Compound	System	Method	Remark	Result
N replacing O near the interface of an amorphous HfO$_2$ layer on amorphous InGa$_3$Zn$_2$O$_8$	1.9 Å into the amorphous HfO2 from interface 1, at a site bonded to 3 Hf + 1 Zn	HSE06	one site in one model; this method missed its lab check	a$_{iso}$ (14N, atom with the most spin, q = +4) 41.6 MHz
N on O's site with added H near the interface of amorphous Al2O3 on amorphous InGa3Zn2O8	0.2 Å into the amorphous InGa3Zn2O8 from interface 1	HSE06	one site in one model; the passivant doesn't stay bonded at the defect; this method missed its lab check	a$_{iso}$ (14N, atom with the most spin, q = +5) 13.2 MHz